First-principles data

TaWCN (P-6)
functional: PET-OMat-S (machine-learned potential)
K0: 310 GPa

wurtzite ZnSe
functional: MACE-MPA-0+D3(BJ) (machine-learned potential)
K0: 67 GPa
expt.: ZnSe (cubic ZnS type, F-43m): bulk modulus = 60 GPa (mean cation polyhedral modulus, equals crystal's by symmetry)

HfTa3C4 (Pm-3m), on the lattice of Ta3NbC4
functional: PET-OMat-S (machine-learned potential)
K0: 317 GPa

In3Ga2AlSb6 (Cm)
functional: MACE-MPA-0 (machine-learned potential)
K0: 45 GPa

ScInN2 (Imma)
functional: PBE
K0: 178 GPa

InBi (P4/nmm)
functional: PBEsol
K0: 41 GPa

LaTiSO6 (P312)
functional: MACE-MPA-0 (machine-learned potential)
K0: 150 GPa

HfNbMo2C2 (P3m1)
functional: PET-OMat-S (machine-learned potential)
K0: 213 GPa

MgZnO2 (P3m1)
functional: LDA
K0: 141 GPa

CdHgSTe (Pmm2)
functional: PET-MAD-S 1.6 (machine-learned potential)
K0: 47 GPa

CoAl (Pm-3m), on the lattice of RhAl
functional: PBE
K0: 84 GPa
expt.: unstrained CoAl (CsCl type, Pm-3m): bulk modulus = 162 GPa

GaSc3N4 (P-43m)
functional: SevenNet-l3i5 (machine-learned potential)
K0: 148 GPa